With r²SCAN molecular dynamics, we obtain for the recoil ejection of I from the surface of Si(111) with singly terminated top-layer atoms (7.8 per nm² carrying I instead of H, any others keeping H) (momentum imparted along the outward normal to the topmost atom, I, held to the surface by 1 I-Si bond, 1.15 nm² surface cell at 0 K) (remark: this method missed its lab check on differences between elements' cohesive energies) an energy threshold for recoil-induced ejection (E_thr) of 3.18 eV and a ratio of the recoil energy threshold to the removal energy with atoms held fixed of 1.34. With PBE0-D3(BJ) on r²SCAN+rVV10 geometries, we obtain for the reaction Si-OH + CH3OH → Si-OCH3 + H2O of one molecule with one Si-OH bond in amorphous SiO₂ (OH/Si = 1/6, modeled as Si₃₆O₇₅H₆) (arithmetic mean across 3 typical bonds) (remark: barely checked against measurements; the glass is a bond-switching model; probably about 0.2 eV too low, to judge by coupled cluster on molecules; at some sites a higher saddle may lie on the way; at some sites it includes the molecule's move from another atom, where it may react more easily) a ΔE‡ relative to the molecule's lowest minimum beside the bond of 1.50 eV. With HSE06, we obtain for a Si atom (bonded to 1 B at 2.07 Å and 3 Si at 2.36 to 2.40 Å; bonded to the added B; 0.8 Å into the Si from the interface) at a Si dangling bond (backed by two O and one Si) with B in place of the Si (charge 0; 1.0 Å into the amorphous SiO2 from the interface) in a stack of SiO₂/Si(110) stack (remark: one small model of the interface) an IAO-derived net atomic charge q(Si) in the ground state of -0.05 e. Calculations on a surface Co atom (bonded to 9 Co, and to 2 F of the adsorbate; 0.1 Å above the adsorbate-free surface's top heavy atom) beside the adsorbed product of the step WF5* → WF4* + F* (earlier: WF6 dissociates at its bond to F) on bare Co(0001) surface (surface coverage 1.19 nm⁻²) with r²SCAN+rVV10 (remark: the product may have lower forms) yield a min. Co-Co bond distance of 2.44 Å, a longest Co–Co bond of 2.59 Å and a Co–F(ads) bond length of 2.04 Å. Calculations on the complex formed by Y substituting for Zr and C substituting for O in HfZrO₄ [Pc] (polar orthorhombic phase, Hf and Zr in alternate (001) planes, charge +1, at a 3-fold site of O, C1 symmetry, local vibrational mode: the only one) with r2SCAN yield a fraction of the mode's kinetic energy localized on the defect's C atom of 0.74, a squared amplitude of the normalised mass-weighted eigenvector on one O atom at a distance of 1.49 Å from the defect C of 0.12 and a squared amplitude of the normalised mass-weighted eigenvector on one O atom at a distance of 1.50 Å from the defect C of 0.11. Calculations on Au substituting for Al in sapphire (Al₂O₃) (charge 0, spin 1, about C3 symmetry, nucleus: O with 3 Al at 1.82 to 1.95 Å and 1 Au at 2.06 Å, 2.06 Å from the atom with the most spin, mean of 3 alike) with HSE06 yield a ¹⁷O principal hyperfine coupling constant (smallest in magnitude) of -19.3 MHz, an oxygen-17 hyperfine interaction tensor eigenvalue with the middle absolute value of -19.4 MHz, a ¹⁷O HFC principal value Aii (greatest in magnitude) of -62.7 MHz and a core-polarization contribution to the ¹⁷O isotropic hyperfine coupling constant of 11.4 MHz. With HSE06, we obtain for near-interfacial O_i defect in an a-SiO₂/a-InGaZnO₄ stack (3.7 Å from interface 1 in a-InGaZnO₄, bonded to 1 O for q = +2 and to 2 Ga + 1 In for q = -2) (remark: one site in one model; a metastable level; the glass itself may hold the carrier; the defect moves or rebonds away from this site; its depth differs with its charge; this method missed its lab check; includes rebonding) a mass-weighted displacement ΔQ between charge states 0 and -1 of 6.1 amu^½ Å. With r²SCAN on r²SCAN+rVV10 geometries, we obtain for a C atom (bonded to 3 H and Al; C-Al 1.94 Å) of intact adsorbed AlMe3 on amorphous HfO₂ with 6.7 F atoms/nm² (surface coverage 0.84 nm⁻²) (remark: one small patch, and a learned potential made the glass; the surface is metastable, as it has a lower form) a ground-state q_Bader(C) of -0.75 e, a QTAIM charge of C in the presence of the core hole, including the hole's charge of -1.40 e and an adsorbate Bader electron gain in the core-hole state (overstates charge transfer) of 0.11. With PBEsol ΔSCF on r²SCAN+rVV10 geometries, we obtain for a Co atom (in CHCoO2; bonded to 2 O and C, and to 2 O of the surface) of the adsorbed product of the step O-Co(C5H5)* + HCOOH → O-Co(O2CH)* + CpH (earlier: CoCp2 binds at O-H and loses Cp as CpH) on α-cristobalite SiO₂(101) with 4.9 Q³ silanols/nm² (surface coverage 0.61 nm⁻²) (remark: not checked against measurements; the product may have lower forms; less sure, as electrons probably drifted into a level that the hole pulls down; about the mean of a spin-split line; functionals disagree widely; less sure for a transition metal in a compound) a Co 2p3/2 core-level shift relative to Co bonded to 7 C in gas-phase CpCo(CO)2 of 0.45 eV. Calculations on Be on Ta's site in rock-salt TaC [Fm-3m] with r2SCAN (remark: not checked against measurements) yield a lowest eigenvalue of the elastic dipole tensor (positive for lattice expansion) of -6.9 eV, a second-largest principal component of the elastic dipole tensor (positive if the defect expands the lattice) of -6.9 eV and a P1 (elastic dipole principal values ordered P1 ≥ P2 ≥ P3, positive for dilatation of the crystal) of -2.7 eV. Calculations on a near-interfacial As vacancy in the Al₂O₃/InAs(001) heterostructure (In-terminated substrate) (2.0 Å from interface 1 toward the InAs bulk, top cation-terminated (001) InAs/Al₂O₃ boundary, bonds to 4 In) with TASK (remark: one site in one model; one charge is only metastable; a nearby site is lower; a lower state of another sort isn't counted; includes a wider rearrangement of the stack; the defect moves or rebonds away from this site; not converged with the cell's size; a charge may be bound only by the small cell; the same calculation in HSE06 missed its lab check) yield an energy of the +1/0 transition level relative to the valence-band edge of InAs of 1.06 eV. With r²SCAN+rVV10, we obtain for the reaction Sn-O + H2O → Sn-OH + H-O of one molecule with one Sn-O bond in a-ZnSnO₃ (at a typical 2.03 Å Sn–O bond (attacked Sn with CN = 6 to O, leaving O bound to 1 Zn + 2 Sn, angles 106° and 128° to the bond), final state) (remark: a learned potential made the glass; other bonds change too; the molecule falls apart with no barrier; the attacked bond doesn't fully break) a distance between the attacked Sn and the leaving O of 2.20 Å, a distance between the attacked Sn and the O of the molecule of 2.29 Å, a distance of the transferred hydrogen atom from the molecule's oxygen atom of 2.28 Å and a d(O_leaving–H_transferred) of 1.02 Å. Calculations on Ru substituting for Al at the coincidence interface of Al3Sc(111) with N-terminated wurtzite AlN(000-1) (one solute atom per 1.16 nm², matched at 4:13 surface cells, rotated by 13.9°, AlN strained by 3.2% and 3.2%) with PBEsol (remark: not checked against measurements; an idealized interface, with no sites tried inside the AlN; the solute relaxes over 1 Å off that site) yield a segregation energy at the most stable site, relative to a substitutional site in bulk Al₃Sc (negative = favorable segregation) of -0.61 eV. With TASK, we obtain for a vacant Si site near the boundary between HfO₂ and a Si(001) substrate (d = 3.1 Å into Si, interface 1: upper Si(001)/HfO₂) (remark: one site in one model; shallow levels aren't counted; includes a wider rearrangement of the stack; the carrier is trapped on other atoms nearby; its rebonding leaves an atom further out short of a bond) a preferred charge state for a Fermi level at the Si valence-band edge of 2 e and an equilibrium defect charge for the Fermi level at EC of Si of -2 e. Calculations on Pb/1T-HfS₂ monolayer with one upper-face S monovacancy (one Pb atom, no substrate) with rev-vdW-DF2 on r²SCAN+rVV10 geometries (remark: not checked against measurements) yield a through-sheet diffusion barrier from above, starting at the landing site of 4.44 eV and an energy barrier for penetration through the sheet from below, measured from the landing site of 3.22 eV. Calculations on the complex formed by antisite P on the In sublattice and antisite P on the In sublattice in InP (charge -2, C1 symmetry, local vibrational mode: the 8th highest of 10 found about its light atoms, mostly of atoms other than the defect's P and P, in a phonon gap) with r2SCAN (remark: its lab check passed, but had no case like this; further local modes may be missing) yield a ν_harm of 254 1/cm. With r2SCAN, we obtain for crystalline BAs (F-43m) containing 3.12 Te_As impurities per hundred As sites (1.1×10²¹ cm⁻³) (periodic dopant array, charge state q = 0, cell fixed to the undoped r2SCAN lattice, local symmetry -43m) (remark: not checked against measurements) an average bond length around Te of 2.220 Å, a Te offset from the regular lattice position of 0.00 Å and an average first-nearest-neighbor (1NN) distance at the host site prior to substitution of 2.072 Å. With harmonic transition-state theory on r²SCAN+rVV10//rev-vdW-DF2, we obtain for the decomposition of SiH₂I₂* to SiH₂I* + I* over silicon-terminated tetragonal MoSi₂(112) with preadsorbed fluorine (14.5 atoms/nm²) (slab cell with a surface area of 1.24 nm²) (remark: the same calculation in rev-vdW-DF2 missed its lab check on clean surfaces' barriers; the layer has a lower arrangement that the search missed; the surface itself rearranges; the layer rearranges into a higher form than its reference, and a lower one may exist; may include a further rebuilding of the surface; only an estimate, as no saddle converged) a decadic logarithm of the reactive sticking coefficient at 300 °C in the absence of blocking by the layer of -46.6. With r2SCAN, we obtain for an O atom (of a hydroxyl; neighbours Zn at 1.98 Å (which has 4 O), Ga at 2.04 Å (5 O); H at 0.970 Å; 0.97 Å from the defect) at interstitial H (charge -1; as a hydroxyl; nearest metals Zn at 2.4 Å, Zn at 2.4 Å, Zn at 2.5 Å, Ga at 2.6 Å and Zn at 2.8 Å) in amorphous gallium-zinc oxide (1:5 Ga:Zn) (remark: such values missed their lab check; a learned potential made the glass; metals trap two of the electrons, and in HSE06 such forms are almost never as stable as charge +1) a ¹⁷O quadrupolar coupling constant C_Q of -7.24 MHz and an asymmetry parameter of the nuclear quadrupole interaction of 0.20. Calculations on gaseous NH3 (name: ammonia) with binary-encounter-Bethe (BEB) theory on G0W0 levels//ωB97X-D3(BJ) (remark: not checked against measurements) yield a total EI cross section (100 eV) of 3.15 Å², a total EI cross section (200 eV) of 2.55 Å², a total EI cross section (500 eV) of 1.52 Å² and a total EI cross section (1000 eV) of 0.925 Å². Calculations on ruthenium interstitial in amorphous MgAl₂O₄ (q = +2, average of the lowest-energy sites of the cells) with r2SCAN (remark: a learned potential made the glass) yield an atoms-in-molecules (AIM) charge on Ru of 0.98 e and a net spin moment of 1 μ_B. With PBEsol on HSE06 geometries, we obtain for the complex formed by Fe substituting for Ga and As substituting for N in GaN (charge +1, spin 2, about C3v symmetry, nucleus: Ga with 4 N at 1.92 to 1.98 Å, 2.85 Å from the atom with the most spin, mean of 3 alike) (remark: may be spin-contaminated; the isotropic part lacks core polarization) an isotropic hf interaction constant a of ⁶⁹Ga of 6.86 MHz and a Ga-69 dipolar hyperfine constant A_dip (A∥ = A_iso + 2A_dip) of 1.02 MHz. Calculations on Si₂Cl₆ adsorbed at 13.4 Si nm⁻² precoverage on the Ni-terminated δ-Ni₂Si(100) surface (axes b<a<c) (slab cell with a surface area of 1.05 nm²) with rev-vdW-DF2 yield a d_max(Cl-Si) within the adsorbate of 2.06 Å and a d_Si–Si of the adsorbed species of 2.36 Å. With transition-state theory on r²SCAN+rVV10 with PBEsol's prefactor, we obtain for a single Co adatom on Zr(0001) (remark: this method missed its lab check on barriers; the adatom is metastable, as it's lower once it enters or rearranges the surface; functionals disagree on its spin; the slab's magnetism may be an artefact; only a scale, as the barrier is under 3 kT) a hopping rate per path in the easiest direction at 400 °C of 2.5e+11 s⁻¹.